Computed values

compound & space group & case & theory & d$_{NN}$(In–N) at q = +2 [Å] & displacement of In from the lattice site in charge state +2 [Å] & d$_{NN}$(In–N) at q = +1 [Å] & displacement of In from the lattice site in charge state +1 [Å] & d$_{NN}$(In–N) at q = 0 [Å] & displacement of In from the lattice site in charge state 0 [Å] \\
\hline
CN$_{4}$Si$_{2}$ & Aea2, No. 41 & point defect In$_\text{C}$ & hybrid DFT (HSE06) & 2.04 & 1.98 & 1.94 & 1.55 & 1.86 & 0.37 \\